DFT results

Crystal; Space group; Case; Theory; Remark; Result; experimental value
tetragonal Sc2FeCo; P4/mmm, no. 123; -; GGA-PBEsol; -; calculated band gap 0.00 eV; -
hexagonal TiPt2CoGe2; P-6m2, no. 187; -; MACE-MPA-0 (machine-learned potential); -; volume 14.4 Å³/atom; -
tetragonal NdAuIn3; I4mm, no. 107; -; PET-OMat-S (machine-learned potential); -; "shear modulus (Hill average) 10.92 GPa; Young's modulus (Hill average) 31.07 GPa; elastic constant C11 82.53 GPa; elastic constant C12 55.72 GPa; elastic constant C13 54.48 GPa; elastic constant C33 112.7 GPa"; -
monoclinic SiO2; P2_1, no. 4; -; HSE; -; electron effective mass 0.55 m_e; SiO2 (amorphous): electron mass = 0.5 m_e (film, tunnelling effective mass, thermally grown thin oxide, Fowler-Nordheim tunnelling)
SnHg3S4; P-43m; +1% biaxial strain in the (001) plane; v2-sregTM; -; calculated smallest direct gap 1.081 eV; -
monoclinic ordered In2.5Ga0.5NAs2; Cm, no. 8; -1% (010) biaxial strain; PET-OMAD-S (machine-learned potential); -; "energy relative to the unstrained cell 1.666 meV/atom; mean in-plane stress, positive in tension -1.177 GPa"; -
orthorhombic MnGa2SbO8; Cmmm, no. 65; -; HSEsol; -; largest spin moment on one atom 2.653 μB; -
orthorhombic Hf2W2N3; Imm2, no. 44; -3% equibiaxial strain in (010), other strain components zero; mBEEF; -; density of states within about 0.2 eV of the Fermi level 0.436 states/eV per atom; -
triclinic B5P2AsSb2; P1, no. 1; ordering with P1 symmetry, 56% of pairs unlike; AM05; -; hole mass (harmonic mean over directions) 0.272 m_e; -
InGa4P2As3; Imm2; -; HSE; -; volume 22.8 Å³/atom; -
hexagonal InSnCrH6; P-6m2, no. 187; -; rVV10; -; volume 12.3 Å³/atom; -
tetragonal V3MoC4; P4/mmm, no. 123; -; GFN1-xTB (tight binding); without LO-TO splitting; highest zone-center phonon 651 cm-1; -
tetragonal UPS; P4/nmm, no. 129; -; r²SCAN; -; "elastic constant C13 52.04 GPa; elastic constant C33 154.4 GPa; elastic constant C44 58.43 GPa; largest spin moment on one atom 2.216 μB; Poisson's ratio (Hill average) 0.227; longitudinal speed of sound in a polycrystal 4.596 km/s"; ordered moment = 1.6 μB (ZrSiS type, for U)
rhombohedral Si7C5Ge2; R3m, no. 160; pressure: 4 GPa; GFN1-xTB (tight binding); -; density of states within about 0.4 eV of the Fermi level 0.282 states/eV per atom; -
hexagonal CsZrI3; P6_3/mmc, no. 194; -; GGA-PBEsol; -; formation energy -1.28 eV/atom; -
Au; Fm-3m; -0.75% biaxial strain in the (111) plane; r²SCAN; doubtful; energy relative to the unstrained cell -0.188 meV/atom; -
hexagonal Nb12AlSi5C6; P-62m, no. 189; -; GGA-PBEsol; -; formation energy -0.64 eV/atom; -
orthorhombic ScHfZrTi5; Amm2, no. 38; -; mBEEF; doubtful: it includes the strain energy of another functional's geometry; formation energy 0.04 eV/atom; -
monoclinic C2H6Zn; P2_1/c, no. 14; -; rVV10; -; formation energy -0.10 eV/atom; -
monoclinic V3WP4O20; P2, no. 3; -; PBE+U; -; magnetic moment 0.04 μB/atom; -
rhombohedral La4MgIn3; R-3m, no. 166; -; PET-OMat-S (machine-learned potential); -; formation energy -0.44 eV/atom; -
monoclinic Al3BNP3; Cm, no. 8; +1% (010) biaxial strain; r²SCAN; -; "longest distance from B to its first shell of neighbours 1.631 Å; strain normal to the (010) plane -0.531 %"; -
NbIr3Al2; P4/mmm; -; SG4; -; bulk modulus 265 GPa; -
trigonal WNb2S4Se2; P3m1, no. 156; -; GFN1-xTB (tight binding); doubtful: it relaxed to a cell whose proportions differ from the given one's by over 8%; calculated band gap 0.00 eV; -